We ran r2SCAN+rVV10 on C2N3S3 (space group P21/c, No. 14) and found that its C 2p orbital occupancy per atom is 2.3, its C 2p-band center vs. VBM (occupied states) is -6.75 eV, its N 2p orbital occupancy per atom is 3.5, its N 2p-band center vs. VBM (occupied states) is -4.97 eV, its S 3p orbital occupancy per atom is 3.3 and its S 3p-band center vs. VBM (occupied states) is -5.12 eV.
We ran r²SCAN on recoil-free γ-ray resonance absorption by antimony-121 in Ca2Sb2O7 (space group Imma, No. 74) and found that its average Mössbauer isomer shift (IS) referenced to InSb is 8.47 mm/s.
We ran r²SCAN on Sr4Mg3Ir2 (space group C2/m, No. 12) and found that its unscreened Drude plasma energy is 2.59 eV, its minimum principal-axis bare plasma energy ħω_p,min is 2.23 eV, its lowest plasmon energy is 8.09 eV, its plasmonic quality factor −ε_1/ε_2 at 633 nm is 0.45, its solar absorptance α_s (opaque) is 44 % and its VLT (10 nm film) is 43 %.
We ran HSE06 on In2Sn5Bi2 (space group C2/m, No. 12) and found that its calculated bandgap energy is 0.00 eV.
We ran r²SCAN on LaYRhGe (space group Amm2, No. 38) and found that its shortest La–Rh distance is 2.54 Å, its shortest Rh–Ge distance is 2.63 Å and its shortest Y–Ge distance is 2.93 Å.
We ran HSE06 on Na3MnOS3 (space group Cmc21) and found that its calculated bandgap energy is 1.79 eV.
When SrLa2Pd9 (space group R-3m, No. 166) is calculated with r²SCAN, the calculated bandgap energy is 0.00 eV.
When HgAsP (space group P3m1, No. 156) is calculated with r2SCAN+rVV10, the E_f is 0.07 eV per atom.